Task: estimate the rVV10 result for AsSeCl (P63mc).
Answer: C13 16.33 GPa, C33 39.53 GPa, C44 12.06 GPa and Hill-averaged Poisson ratio 0.270

Task: estimate the GGA-PBEsol result for InAgMg2S4 (I-42m).
Answer: C13 52.97 GPa, C33 68.94 GPa, C44 24.39 GPa and Hill-averaged Poisson ratio 0.372